Relaxed structures from a DFT study of the reaction Si-H* + AlH3(NMe3) → Si-AlH2(NMe3)* + H2 (ligand exchange on a hydrogen-ended surface) on Si(100)-(2×1), with one H on each dimer atom

They can include metastable forms, forms that only their symmetry keeps from distorting, and reference structures, such as a clean host or a free molecule. Many lattices were held, and may come from another functional. Learned potentials proposed many of the starting structures, and made any amorphous part.

A slab (1 Al, 3 C, 36 H, 1 N and 56 Si atoms), relaxed in r2SCAN+rVV10 with the first 32 atoms held:
97
Lattice="10.8715 0 0 0 10.8715 0 0 0 27.5" pbc="T T F"
H 0.806 0.806 6.006
H 6.239 0.804 6
H 1.912 1.912 6.006
H 7.35 1.914 6
H 3.524 3.524 6.006
H 8.957 3.522 6
H 4.63 4.63 6.006
H 10.068 4.632 6
H 0.804 6.239 6
H 6.242 6.242 6.006
H 7.348 7.348 6.006
H 1.914 7.35 6
H 3.522 8.957 6
H 8.959 8.959 6.006
H 4.632 10.068 6
H 10.066 10.066 6.006
Si 0 0 6.928
Si 5.436 0 6.928
Si 2.718 2.718 6.928
Si 8.154 2.718 6.928
Si 0 5.436 6.928
Si 5.436 5.436 6.928
Si 2.718 8.154 6.928
Si 8.154 8.154 6.928
Si 4.077 1.359 8.287
Si 9.513 1.359 8.287
Si 1.359 4.077 8.287
Si 6.795 4.077 8.287
Si 4.077 6.795 8.287
Si 9.513 6.795 8.287
Si 1.359 9.513 8.287
Si 6.795 9.513 8.287
Si 8.13 0.026 9.642
Si 5.461 2.695 9.642
Si 10.848 2.74 9.643
Si 8.178 5.409 9.641
Si 2.696 5.459 9.642
Si 0.023 8.133 9.642
Si 5.412 8.177 9.642
Si 2.739 10.849 9.642
Si 1.356 1.358 10.917
Si 4.08 4.077 10.914
Si 6.793 6.789 10.911
Si 9.516 9.52 10.913
Si 6.799 1.363 11.084
Si 9.508 4.07 11.084
Si 1.36 6.795 11.078
Si 4.076 9.514 11.08
Si 10.865 0.009 12.241
Si 2.721 2.716 12.224
Si 5.441 5.429 12.235
Si 8.153 8.154 12.212
Si 5.435 0.005 12.476
Si 8.154 2.715 12.5
Si 0.001 5.431 12.472
Si 2.716 8.156 12.48
Si 4 1.437 13.72
Si 1.434 3.996 13.71
Si 6.717 4.146 13.74
Si 4.151 6.719 13.715
Si 9.44 6.874 13.698
Si 6.87 9.435 13.701
Si 1.284 9.592 13.72
Si 9.587 1.287 13.753
Si 2.215 0.508 14.941
Si 0.519 2.215 14.949
Si 4.917 3.227 14.946
Si 3.217 4.93 14.928
Si 7.644 5.961 14.911
Si 5.939 7.656 14.925
Si 10.367 8.651 14.929
Si 8.66 10.343 14.925
H 2.598 0.128 16.333
H 0.184 2.617 16.344
H 8.14 2.569 16.289
H 5.258 2.848 16.348
H 2.834 5.309 16.323
H 8.04 5.635 16.312
H 5.576 8.031 16.324
H 10.733 8.265 16.325
H 8.243 10.639 16.331
Al 8.166 1.765 17.687
H 6.872 4.493 17.795
H 9.294 4.555 17.75
H 6.815 1.02 18.126
H 9.562 1.108 18.127
C 6.899 4.111 18.815
C 9.319 4.179 18.774
H 10.221 3.58 18.911
N 8.136 3.325 19.005
H 6.037 3.462 18.975
H 6.868 4.951 19.52
H 9.325 5.023 19.474
C 8.173 2.785 20.377
H 7.304 2.144 20.532
H 9.079 2.191 20.502
H 8.163 3.601 21.11

A slab (1 Al, 3 C, 34 H, 1 N and 56 Si atoms), relaxed in r2SCAN+rVV10 with the first 32 atoms held:
95
Lattice="10.8715 0 0 0 10.8715 0 0 0 27.5" pbc="T T F"
H 0.806 0.806 6.005
H 6.239 0.804 6
H 1.912 1.912 6.005
H 7.35 1.914 6
H 3.524 3.524 6.005
H 8.957 3.522 6
H 4.63 4.63 6.005
H 10.068 4.632 6
H 0.804 6.239 6
H 6.242 6.242 6.005
H 7.348 7.348 6.005
H 1.914 7.35 6
H 3.522 8.957 6
H 8.959 8.959 6.005
H 4.632 10.068 6
H 10.066 10.066 6.005
Si 0 0 6.928
Si 5.436 0 6.928
Si 2.718 2.718 6.928
Si 8.154 2.718 6.928
Si 0 5.436 6.928
Si 5.436 5.436 6.928
Si 2.718 8.154 6.928
Si 8.154 8.154 6.928
Si 4.077 1.359 8.287
Si 9.513 1.359 8.287
Si 1.359 4.077 8.287
Si 6.795 4.077 8.287
Si 4.077 6.795 8.287
Si 9.513 6.795 8.287
Si 1.359 9.513 8.287
Si 6.795 9.513 8.287
Si 8.131 0.023 9.644
Si 5.46 2.693 9.643
Si 10.847 2.741 9.639
Si 8.177 5.409 9.64
Si 2.694 5.46 9.642
Si 0.02 8.133 9.642
Si 5.413 8.178 9.639
Si 2.745 10.848 9.64
Si 1.358 1.357 10.907
Si 4.077 4.076 10.913
Si 6.796 6.795 10.907
Si 9.511 9.513 10.921
Si 6.796 1.358 11.087
Si 9.507 4.068 11.08
Si 1.356 6.797 11.079
Si 4.085 9.517 11.08
Si 0 0.008 12.227
Si 2.713 2.717 12.221
Si 5.436 5.44 12.221
Si 8.145 8.152 12.229
Si 8.158 2.707 12.495
Si 10.861 5.433 12.471
Si 2.719 8.164 12.47
Si 5.446 10.867 12.493
Si 9.585 1.256 13.739
Si 3.993 1.434 13.717
Si 1.42 3.998 13.706
Si 6.717 4.16 13.717
Si 4.155 6.732 13.704
Si 9.43 6.865 13.711
Si 6.895 9.439 13.74
Si 1.285 9.594 13.709
Si 2.204 0.51 14.939
Si 0.5 2.213 14.938
Si 4.893 3.259 14.904
Si 3.198 4.955 14.907
Si 7.641 5.947 14.941
Si 5.938 7.651 14.939
Si 10.357 8.666 14.901
Si 8.653 10.371 15.016
H 2.591 0.133 16.333
H 0.137 2.604 16.334
H 5.224 2.929 16.32
H 2.834 5.321 16.309
H 8.016 5.558 16.335
H 5.545 8.013 16.334
H 10.756 8.27 16.29
H 5.942 0.499 16.586
H 7.661 2.218 16.605
Al 8.663 10.357 17.474
C 5.963 0.462 17.677
C 7.682 2.185 17.696
H 8.692 2.415 18.039
H 5.734 10.318 18.003
H 10.026 0.071 18.076
H 5.217 1.16 18.073
H 6.976 2.925 18.09
H 8.075 8.993 18.071
N 7.316 0.826 18.154
C 7.342 0.782 19.631
H 8.346 1.03 19.979
H 6.622 1.498 20.044
H 7.087 10.646 19.963

A slab (1 Al, 3 C, 34 H, 1 N and 56 Si atoms), relaxed in r2SCAN+rVV10 with the first 32 atoms held:
95
Lattice="10.8715 0 0 0 10.8715 0 0 0 27.5" pbc="T T F"
H 0.806 0.806 6.005
H 6.239 0.804 6
H 1.912 1.912 6.005
H 7.35 1.914 6
H 3.524 3.524 6.005
H 8.957 3.522 6
H 4.63 4.63 6.005
H 10.068 4.632 6
H 0.804 6.239 6
H 6.242 6.242 6.005
H 7.348 7.348 6.005
H 1.914 7.35 6
H 3.522 8.957 6
H 8.959 8.959 6.005
H 4.632 10.068 6
H 10.066 10.066 6.005
Si 0 0 6.928
Si 5.436 0 6.928
Si 2.718 2.718 6.928
Si 8.154 2.718 6.928
Si 0 5.436 6.928
Si 5.436 5.436 6.928
Si 2.718 8.154 6.928
Si 8.154 8.154 6.928
Si 4.077 1.359 8.287
Si 9.513 1.359 8.287
Si 1.359 4.077 8.287
Si 6.795 4.077 8.287
Si 4.077 6.795 8.287
Si 9.513 6.795 8.287
Si 1.359 9.513 8.287
Si 6.795 9.513 8.287
Si 8.13 0.023 9.643
Si 5.46 2.691 9.64
Si 10.849 2.742 9.642
Si 8.177 5.413 9.642
Si 2.694 5.459 9.642
Si 0.019 8.131 9.64
Si 5.413 8.177 9.643
Si 2.747 10.847 9.639
Si 1.365 1.358 10.907
Si 4.077 4.072 10.908
Si 6.798 6.798 10.917
Si 9.511 9.511 10.916
Si 6.794 1.358 11.083
Si 9.509 4.075 11.083
Si 1.354 6.796 11.078
Si 4.08 9.515 11.084
Si 2.716 2.719 12.226
Si 5.442 5.425 12.217
Si 8.147 8.163 12.24
Si 0.008 10.87 12.215
Si 5.44 -0.001 12.492
Si 8.157 2.709 12.484
Si 10.864 5.442 12.48
Si 2.709 8.159 12.474
Si 9.584 1.249 13.702
Si 3.997 1.437 13.723
Si 1.424 4 13.713
Si 6.719 4.146 13.721
Si 4.143 6.709 13.687
Si 9.434 6.882 13.726
Si 6.89 9.456 13.748
Si 1.272 9.589 13.721
Si 2.199 0.511 14.932
Si 0.489 2.207 14.921
Si 4.916 3.239 14.932
Si 3.213 4.936 14.92
Si 7.643 5.94 14.93
Si 5.93 7.63 14.9
Si 10.339 8.687 14.943
Si 8.644 10.403 15.029
H 2.578 0.138 16.331
H 0.113 2.583 16.318
H 5.274 2.896 16.34
H 2.847 5.324 16.316
H 8 5.582 16.337
H 5.506 7.942 16.3
H 10.75 8.279 16.322
H 5.755 10.276 16.598
H 7.828 2.152 17.089
Al 8.432 0.675 17.211
H 5.421 0.907 17.485
H 7.423 8.709 17.487
C 5.681 10.725 17.589
H 9.697 0.44 18.165
H 4.904 10.205 18.161
N 6.986 10.614 18.279
C 7.35 9.192 18.462
H 8.317 9.134 18.964
H 6.588 8.678 19.06
H 6.65 1.455 19.457
C 6.896 0.402 19.6
H 7.859 0.323 20.105
H 6.119 10.795 20.208

A slab (1 Al, 3 C, 34 H, 1 N and 56 Si atoms), relaxed in r2SCAN+rVV10 with the first 32 atoms held:
95
Lattice="10.8715 0 0 0 10.8715 0 0 0 27.5" pbc="T T F"
H 0.806 0.806 6.005
H 6.239 0.804 6
H 1.912 1.912 6.005
H 7.35 1.914 6
H 3.524 3.524 6.005
H 8.957 3.522 6
H 4.63 4.63 6.005
H 10.068 4.632 6
H 0.804 6.239 6
H 6.242 6.242 6.005
H 7.348 7.348 6.005
H 1.914 7.35 6
H 3.522 8.957 6
H 8.959 8.959 6.005
H 4.632 10.068 6
H 10.066 10.066 6.005
Si 0 0 6.928
Si 5.436 0 6.928
Si 2.718 2.718 6.928
Si 8.154 2.718 6.928
Si 0 5.436 6.928
Si 5.436 5.436 6.928
Si 2.718 8.154 6.928
Si 8.154 8.154 6.928
Si 4.077 1.359 8.287
Si 9.513 1.359 8.287
Si 1.359 4.077 8.287
Si 6.795 4.077 8.287
Si 4.077 6.795 8.287
Si 9.513 6.795 8.287
Si 1.359 9.513 8.287
Si 6.795 9.513 8.287
Si 8.129 0.025 9.641
Si 5.458 2.695 9.642
Si 10.849 2.743 9.642
Si 8.178 5.41 9.64
Si 2.695 5.459 9.643
Si 0.023 8.131 9.64
Si 5.411 8.177 9.642
Si 2.743 10.848 9.64
Si 1.363 1.361 10.91
Si 4.076 4.076 10.917
Si 6.792 6.79 10.908
Si 9.512 9.513 10.909
Si 6.792 1.361 11.083
Si 9.511 4.077 11.084
Si 1.358 6.796 11.081
Si 4.076 9.514 11.083
Si 10.869 0.007 12.217
Si 2.718 2.717 12.232
Si 5.436 5.435 12.23
Si 8.145 8.155 12.214
Si 8.155 2.716 12.485
Si 10.869 5.441 12.482
Si 2.712 8.156 12.483
Si 5.438 10.87 12.484
Si 9.578 1.261 13.713
Si 4.001 1.434 13.727
Si 1.431 4.001 13.721
Si 6.717 4.153 13.725
Si 4.153 6.722 13.719
Si 9.425 6.882 13.711
Si 6.893 9.446 13.71
Si 1.272 9.6 13.714
Si 2.2 0.513 14.936
Si 0.49 2.208 14.928
Si 4.926 3.228 14.943
Si 3.224 4.931 14.935
Si 7.639 5.952 14.933
Si 5.944 7.663 14.924
Si 10.33 8.695 14.916
Si 8.616 10.408 15.009
H 2.564 0.131 16.336
H 0.121 2.58 16.328
H 5.3 2.858 16.341
H 2.848 5.309 16.331
H 8.02 5.588 16.333
H 5.57 8.031 16.325
H 10.754 8.267 16.289
Al 7.668 0.429 17.115
H 6.134 0.032 17.347
H 8.123 1.923 17.471
H 8.712 8.459 17.585
H 10.434 10.141 17.709
H 7.191 8.673 18.479
C 8.27 8.832 18.51
N 8.545 10.28 18.636
C 10.004 10.522 18.637
H 10.187 0.724 18.702
H 8.701 8.289 19.36
H 10.471 10.012 19.488
H 6.883 10.61 19.884
C 7.96 10.784 19.896
H 8.148 0.984 19.973
H 8.408 10.269 20.753

A slab (1 Al, 3 C, 34 H, 1 N and 56 Si atoms), relaxed in r2SCAN+rVV10 with the first 32 atoms held:
95
Lattice="10.8715 0 0 0 10.8715 0 0 0 27.5" pbc="T T F"
H 0.806 0.806 6.006
H 6.239 0.804 6
H 1.912 1.912 6.006
H 7.35 1.914 6
H 3.524 3.524 6.006
H 8.957 3.522 6
H 4.63 4.63 6.006
H 10.068 4.632 6
H 0.804 6.239 6
H 6.242 6.242 6.006
H 7.348 7.348 6.006
H 1.914 7.35 6
H 3.522 8.957 6
H 8.959 8.959 6.006
H 4.632 10.068 6
H 10.066 10.066 6.006
Si 0 0 6.928
Si 5.436 0 6.928
Si 2.718 2.718 6.928
Si 8.154 2.718 6.928
Si 0 5.436 6.928
Si 5.436 5.436 6.928
Si 2.718 8.154 6.928
Si 8.154 8.154 6.928
Si 4.077 1.359 8.287
Si 9.513 1.359 8.287
Si 1.359 4.077 8.287
Si 6.795 4.077 8.287
Si 4.077 6.795 8.287
Si 9.513 6.795 8.287
Si 1.359 9.513 8.287
Si 6.795 9.513 8.287
Si 8.131 0.023 9.645
Si 5.461 2.693 9.644
Si 10.848 2.741 9.64
Si 8.178 5.409 9.641
Si 2.694 5.46 9.642
Si 0.02 8.133 9.643
Si 5.414 8.178 9.64
Si 2.745 10.848 9.641
Si 1.358 1.357 10.908
Si 4.077 4.076 10.914
Si 6.797 6.795 10.908
Si 9.511 9.513 10.922
Si 6.796 1.358 11.088
Si 9.507 4.068 11.081
Si 1.357 6.797 11.08
Si 4.085 9.517 11.081
Si 0 0.007 12.23
Si 2.713 2.717 12.222
Si 5.436 5.44 12.222
Si 8.146 8.152 12.231
Si 8.159 2.707 12.496
Si 10.862 5.433 12.471
Si 2.719 8.164 12.471
Si 5.447 10.867 12.495
Si 9.586 1.256 13.742
Si 3.994 1.434 13.718
Si 1.42 3.998 13.707
Si 6.718 4.16 13.718
Si 4.155 6.734 13.706
Si 9.431 6.865 13.713
Si 6.897 9.44 13.742
Si 1.286 9.594 13.713
Si 2.205 0.51 14.942
Si 0.501 2.214 14.941
Si 4.892 3.261 14.903
Si 3.198 4.956 14.908
Si 7.642 5.947 14.942
Si 5.939 7.652 14.941
Si 10.358 8.666 14.905
Si 8.654 10.371 15.02
H 2.594 0.133 16.336
H 0.138 2.606 16.337
H 5.219 2.933 16.32
H 2.836 5.319 16.311
H 8.019 5.558 16.336
H 5.546 8.013 16.336
H 10.756 8.268 16.293
H 5.934 0.496 16.565
H 7.653 2.213 16.562
Al 8.65 10.369 17.478
C 5.949 0.478 17.657
C 7.672 2.199 17.654
H 5.202 1.183 18.037
H 8.683 2.43 17.995
H 6.969 2.947 18.034
H 5.716 10.34 18.001
H 10.011 0.083 18.084
N 7.3 0.849 18.134
H 8.057 9.01 18.08
C 7.319 0.832 19.613
H 8.323 1.083 19.96
H 6.601 1.56 20.007
H 7.057 10.705 19.963
